Computed values

crystal & case & method & remark & result \\
\hline
methylated amorphous SiO2 with 2.8 Si-CH3/nm² and 1.4 OH/nm² (model of SiOCH) & inhibitor layer of ethanol (bound by EtOH → C2H5O* + H*, opening a bond of the surface), 1.45 nm² supercell & r2SCAN+rVV10 & this method missed its lab check on layers' densities and losses; one patch of a glass that a learned potential made; sensitive to the site; the slab may have a lower form; this layer may not form & saturation coverage (until sites run out or further molecules gain over 0.8 eV less than the first) 3.4 molecules per nm² \\
o-Hf0.5Zr0.5O2 (Pca2₁, polar) & (001) epitaxial film, biaxial strain of +1%, alloy modelled by one Hf16Zr16O64 SQS, spatially uniform switching where the spacer layers turn polar and the polar layers turn into spacers & HSE06 on r2SCAN+rVV10 geometries & not checked against measurements & switching barrier 60.1 meV per formula unit \\